{"compound": "KGeCl3", "space_group": "R3c", "method": "r2SCAN+rVV10", "ΔEf [eV per atom]": -1.51}